Simulation summary

At the DFT-PBEsol level, a neutral Si vacancy in Cr6InSi [No. 200] (supercell of 32 atoms) shows a D(E) averaged from about 0.4 eV below to about 0.4 eV above EF of 0.748 states/eV per atom.

According to N12, ScV2AlO6 [R3] has a D(E) averaged from about 0.4 eV below to about 0.4 eV above EF of 0.505 states/eV per atom, a spin polarisation in the vicinity of the Fermi level of 99.00 % and a maximum spin magnetic moment on a single atom of 1.827 μ_B.

According to optB88-vdW, BaIrGa2 [No. 194] has a D(E) averaged from about 0.4 eV below to about 0.4 eV above EF of 0.697 states/eV per atom.

According to SOGGA11, Cu4CrFeSi2Se8 [No. 38] has a D(E) averaged from about 0.4 eV below to about 0.4 eV above EF of 0.370 states/eV per atom, a spin polarisation in the vicinity of the Fermi level of 6.60 % and a maximum spin magnetic moment on a single atom of 3.565 μ_B.